Simulation summary

tetragonal MgNi2P2 in I4/mmm, No. 139, Al at the Ni position, 1 in 10 by MS-PBEl -> N(E) within ~0.4 eV of E_F 0.315 states/eV per atom
TiCoGe in Pnma by BEEF-vdW (remark: doubtful: it includes the strain energy of another functional's geometry) -> formation energy from the elements -0.55 eV/atom
BaSr2Ga2Al3 in P63/mmc, Tl substituting for Ga, 1 in 8 by r²SCAN -> a-axis length 5.814 Å, unit-cell parameter c 14.48 Å, average nearest-neighbor distance at the 3-coordinate dopant site 2.885 Å, atomic volume change ΔΩ/Ω_0 1.189 %
NiCu, (001)-oriented film, about 12 Å thick, with Ag for the outermost Cu by r²SCAN -> N(E) within ~0.2 eV of E_F 0.967 states/eV per atom, near-E_F spin polarization -64.33 %, maximum atom-resolved spin moment 0.470 μ_B
monoclinic CoRhAs2S2 in P2_1, No. 4 by MACE-MPA-0 (machine-learned potential) -> transverse acoustic velocity v_T in polycrystalline form 3.754 km/s, elastic Debye temperature θ_D 494.5 K
tetragonal TaWMo(100) surface in I4mm, No. 107, 12.7 Å film by PBEsol -> E_surf 3.97 J/m^2
cubic Hf3ZrCN3 in Pm-3m, No. 221, O at the N position, 1 in 12 by r²SCAN -> N(E) within ~0.4 eV of E_F 0.266 states/eV per atom
monoclinic Nb3WSeTe7 in Cm, No. 8, neutral Te monovacancy (site 3 of 7), 36-atom cell by rVV10 -> N(E) within ~0.4 eV of E_F 0.799 states/eV per atom
monoclinic Y3Co2Sn3(010) surface in C2/m, No. 12, 6.5 Å film by HSE06 -> N(E) within ~0.2 eV of E_F 0.542 states/eV per atom
tetragonal K4Mg4As2BiSb in I4mm, No. 107 by optB86b-vdW (remark: doubtful) -> hole effective mass m_h* harmonically averaged over directions 0.531 m_0
CaY2Zn2, (100) film, about 12 Å thick (on the ordered crystal's own axes), with Sc for the outermost Y by vdW-DF-C09 -> N(E) within ~0.2 eV of E_F 1.153 states/eV per atom
Zr2MoCu, (110) film, about 7 Å thick, with Zn for the outermost Cu by PBEsol -> workfunction 4.35 eV